Calculated properties

Calculations on the (110) surface of NbMo [Pm-3m, cubic] (6.8 Å film) with WC yield a density of states within about 0.2 eV of the Fermi energy of 1.180 states/eV per atom.
With DFT-LDA, we obtain for the (110) surface of ZrNi2Sn [Fm-3m] (4.4 Å film) a density of states within about 0.2 eV of the Fermi energy of 0.940 states/eV per atom.
With HSE06 hybrid DFT, we obtain for the (100) surface of Mg2Pd5Al [Pbam] (10.8 Å film) a density of states within about 0.2 eV of the Fermi energy of 0.224 states/eV per atom.
With HSE06 hybrid DFT, we obtain for MgHf2C [R3m, rhombohedral] a density of states within about 0.2 eV of the Fermi energy of 0.439 states/eV per atom and a ⟨v_F⟩ of 4.777 10⁵ m/s.
Calculations on the (10-10) surface of LaPdSn [P-62m, hexagonal] (6.6 Å film) with rev-vdW-DF2 (remark: doubtful) yield a density of states within about 0.2 eV of the Fermi energy of 0.793 states/eV per atom.
With OFR2, we obtain for TiNb7 [I4/mmm, tetragonal] a density of states within about 0.2 eV of the Fermi energy of 1.654 states/eV per atom.
With HSE06 hybrid DFT, we obtain for the (010) surface of AgAl3 [Pmmn] (8.0 Å film) (remark: doubtful) a density of states within about 0.2 eV of the Fermi energy of 0.305 states/eV per atom.
Calculations on the (110) surface of PuRu [Pm-3m, cubic] (11.7 Å film) with DFT-LDA (remark: doubtful) yield a density of states within about 0.2 eV of the Fermi energy of 2.868 states/eV per atom, a spin polarization ratio near the Fermi energy of 75.71 % and a maximum atom-resolved spin moment of 4.760 μ_B.